Crystal & Space group & System & Functional & Remark & Result \\
\hline
cubic HfN & Fm-3m, #225 & unsupported nanowire of diameter 0.76 nm with its axis along [100], made, Hf₉N₉ per period, 18 atoms in total & PBEsol on rescaled r2SCAN geometries & not checked against measurements & energy per atom relative to the bulk crystal at 0 K 0.821 eV/atom; (E − E_bulk)/A at 0 K (A the nominal surface area) 2.21 J m-2 \\
reaction 1/3 [CuCl]3(g) + 1/4 Si2H6(g) → Cu(s) + 1/2 SiCl2(g) + 3/4 H2(g) & - & - & ωB97M(2) with measured sublimation enthalpies & the same calculation in ωB97M-V missed its lab check & 298 K reaction enthalpy 0.05 eV \\
amorphous SiO2 with 4.1 F per nm² & - & ligand transfer F* + SOCl2 → Cl* + SOFCl, which hands Cl to a top Si atom (originally bonded to 3 O and 1 F), 1.45 nm² cell & transition-state theory on RPBE//r2SCAN+rVV10 & r2SCAN+rVV10 missed its lab check on barriers; one patch of a glass that a learned potential made; the surface is metastable, as it has a lower form & log10 of the rate of passing over the activation barrier in s⁻¹ per available site, gas reactant at 1 Torr, 150 °C -29.3; log10 of the rate of passing over the activation barrier in s⁻¹ per available site, gas reactant at 1 Torr, 250 °C -23.5; log10 of the rate of passing over the activation barrier in s⁻¹ per available site, gas reactant at 1 Torr, 350 °C -19.5 \\
rutile SnO2 & P42/mnm & N on O's site next to Sb on Sn's site, charge +1, spin 1/2, about Cs symmetry, nucleus: O with 3 Sn at 2.06 to 2.08 Å, 2.94 Å from the atom with the most spin, mean of 2 alike & HSE & - & smallest-magnitude principal value of the ¹⁷O hyperfine tensor 0.49 MHz; ¹⁷O A-tensor eigenvalue of intermediate magnitude 0.78 MHz; ¹⁷O principal hyperfine coupling constant (largest in magnitude) -6.61 MHz; core contribution to the ¹⁷O Fermi contact term 1.62 MHz \\